First-principles data

Q: What does r2SCAN give for RuPdGe$_{2}$(010) surface [Pmn2$_{1}$] (5.8 Å film)?
A: The average nearest-neighbor distance is 2.467 angstrom, the separation of the film's two opposite outermost atomic planes is 5.064 angstrom and the minimum nearest-neighbour distance is 2.450 angstrom.

Q: What does RPBE give for C54 TiSi2 [Fddd]?
A: The mean density of states in a window of roughly ±0.2 eV centred on E$_{F}$ is 0.361 states/eV per atom.

Task: estimate the MACE-MPA-0+D3(BJ) (machine-learned potential) result for LaLu5Sc2O12 [Cm].
Answer: bulk modulus K 143 GPa

Task: estimate the PBEsol result for Nb substituting for V in Mn2V2O7 [C2/m] (1 in 6).
Answer: unit cell dimension a 6.307 angstrom, lattice parameter b 8.657 angstrom, unit-cell parameter c 5.065 angstrom, average nearest-neighbor distance at the 4-coordinate dopant site 1.865 angstrom and per-atom volume change ΔV/V$_{0}$ 2.447 %